DFT results

1. wolfram (Im-3m, #229), ordered V-for-W substitution (1 per 16 W sites), uncharged W15V ordered cell, symmetry Pm-3m: r²SCAN mean lattice constant a (of the host's cell) 3.156 Å
2. germanium (Fd-3m, #227), ordered O-for-Ge substitution (1 per 16 Ge sites), neutral Ge15O supercell, space group Imm2: RPBE mean lattice constant a (of the host's cell) 5.897 Å, mean lattice constant b (of the host's cell) 5.760 Å, mean lattice constant c (of the host's cell) 5.760 Å, mean cell angle α (of the host's cell) 88.69 degrees
3. TiN (Fm-3m), ordered alloy with S on 1 of 8 N sites, neutral Ti8N7S cell of symmetry Fm-3m: RPBE mean lattice constant a (of the host's cell) 4.380 Å